Computed values

## Zn2SiS4 (space group I-42m)
G0W0@r²SCAN, before the exciton results
computed G0W0 band gap without excitonic effects: 4.61 eV